DFT results

Q: What does r2SCAN+rVV10 give for Si-doped monoclinic ZrO2 (P21/c) with 6.25% of cation sites substituted (-1% biaxial strain relative to the polar phase's (111) plane, lowest-energy orientation for this phase, one Zr30Si2O64 SQS cell) (remark: the monoclinic phase is strongly distorted)?
A: The average Bader charge of Si is 3.29 e, the average Bader charge of Zr is 2.69 e and the average Bader charge of O is -1.36 e.

Q: What does r2SCAN+rVV10 give for monoclinic (P21/c) Hf0.5Zr0.5O2 with Si on 6.25% of the cation sites (clamped to the polar phase's (001) plane at +3% biaxial strain, in its own lowest orientation, one quasi-random Hf15Zr15Si2O64 cell)?
A: The average Bader charge of Si is 3.29 e, the average Bader charge of Hf is 2.72 e, the average Bader charge of Zr is 2.68 e and the average Bader charge of O is -1.37 e.

Q: What does r2SCAN+rVV10 give for tetragonal (P42/nmc) HfO2 with Si on 6.25% of the cation sites (clamped to the polar phase's (111) plane at -2% biaxial strain, in its own lowest orientation, one quasi-random Hf30Si2O64 cell) (remark: the tetragonal cell is distorted, and is tetragonal only on average)?
A: The average Bader charge of Si is 3.31 e, the average Bader charge of Hf is 2.73 e and the average Bader charge of O is -1.38 e.